Ag5In2 in Cccm, no. 66 by r²SCAN -> formation energy per atom -0.03 eV atom⁻¹
BeHg5S4Te2 in P3m1, no. 156 by GGA-PBEsol -> formation energy per atom -0.23 eV atom⁻¹
SbSO in I4/mmm, no. 139 by rSCAN (remark: doubtful: it includes the strain energy of another functional's geometry) -> formation energy per atom -0.77 eV atom⁻¹
Sr3NiNb2O9 in P-3m1 by GGA-PBEsol -> formation energy per atom -2.76 eV atom⁻¹
RbTaBr6 in R-3m, no. 166 by DFT-LDA (remark: doubtful: it includes the strain energy of another functional's geometry) -> formation energy per atom -1.42 eV atom⁻¹
NiCuAl2 in Imm2, no. 44 by MACE-MPA-0 (machine-learned potential) -> formation energy per atom -0.31 eV atom⁻¹
Mg4Pt2GaPb in P-6m2 by mBEEF -> formation energy per atom -0.60 eV atom⁻¹
WSiSe in P4/nmm, no. 129 by PET-MAD-S 1.6 (machine-learned potential) (remark: doubtful: it includes the strain energy of another functional's geometry) -> formation energy per atom -0.15 eV atom⁻¹
Pd3Pt3Ge8 in Pm, no. 6, ordered, space group Pm, 75% unlike pairs by r²SCAN -> formation energy per atom -0.32 eV atom⁻¹
Hf3InC in Cmcm, no. 63 by GGA-PBEsol -> formation energy per atom -0.59 eV atom⁻¹
Ag5Ge in Amm2, no. 38 by r²SCAN -> formation energy per atom 0.10 eV atom⁻¹
PbMg4S3Se2 in I4mm by GGA-PBEsol -> formation energy per atom -1.15 eV atom⁻¹
Sn4SbAs2 in P1, no. 1 by DFT-LDA (remark: doubtful: it includes the strain energy of another functional's geometry) -> formation energy per atom 0.02 eV atom⁻¹
Rb2SnCl4I2 in I4/mmm, no. 139 by MACE-MPA-0 (machine-learned potential) -> formation energy per atom -1.41 eV atom⁻¹
PtAg3 in I4/mmm by RPA@r2SCAN -> formation energy per atom 0.02 eV atom⁻¹
RhPtCuAl6 in P4mm, no. 99 by MACE-MPA-0 (machine-learned potential) -> formation energy per atom -0.47 eV atom⁻¹
GdZn5 in P6/mmm, no. 191 by SevenNet-l3i5 (machine-learned potential) -> formation energy per atom -0.29 eV atom⁻¹
HfZr2Zn3 in I4/mmm, no. 139, ordered, space group I4/mmm, 56% unlike pairs by PET-OMAD-S (machine-learned potential) -> formation energy per atom -0.28 eV atom⁻¹
In3Al2Sb3P2 in C2/m by PET-MAD-S 1.6 (machine-learned potential) -> formation energy per atom -0.08 eV atom⁻¹
ZrBr2Cl in Amm2, no. 38 by N12 (remark: doubtful: it includes the strain energy of another functional's geometry) -> formation energy per atom -1.47 eV atom⁻¹
Pt5NiPdSi2 in I-4m2, no. 119 by BEEF-vdW -> formation energy per atom -0.33 eV atom⁻¹
Ta8V3CrIr4 in Pm-3m, no. 221 by r²SCAN -> formation energy per atom -0.40 eV atom⁻¹
NbSb6O12 in R-3 by r²SCAN -> formation energy per atom -1.65 eV atom⁻¹
Sr2RuAuZn6 in C2/m by BEEF-vdW (remark: doubtful: it includes the strain energy of another functional's geometry) -> formation energy per atom -0.19 eV atom⁻¹
PdCo3GeSi3 in R3, no. 146 by RPA@r2SCAN -> formation energy per atom -0.27 eV atom⁻¹
Co2P2O7 in C2/m, no. 12 by GGA-PBEsol -> formation energy per atom -1.70 eV atom⁻¹
TaWAs2 in Imm2 by HSE -> formation energy per atom -0.32 eV atom⁻¹
CrNi5 in Cmmm, no. 65 by r2SCAN+rVV10 (remark: doubtful: it includes the strain energy of another functional's geometry) -> formation energy per atom 0.04 eV atom⁻¹
W2CoIrSi2 in R-3m, no. 166 by GGA-PBEsol -> formation energy per atom 0.11 eV atom⁻¹
Mg3N2 in P-3m1, no. 164 by vdW-DF3-opt1 -> formation energy per atom -0.84 eV atom⁻¹; vs lab value: Mg3N2 (Ia-3): formation enthalpy -461.1 kJ/mol (298 K)
SrGeBr6 in R-3m by DFT-LDA (remark: doubtful: it includes the strain energy of another functional's geometry) -> formation energy per atom -1.31 eV atom⁻¹
FeNi4Cu2 in C2/m, no. 12 by r²SCAN -> formation energy per atom 0.01 eV atom⁻¹